Calculated properties

1. RuO2(101)/AlWO4(20-1): r2SCAN+rVV10 with HSE06 band edges (remark: this method failed a lab check: a barrier's change between two metals on one substrate) E_c − E_F at the interface 0.334 eV, E_F − E_v at the interface 2.00 eV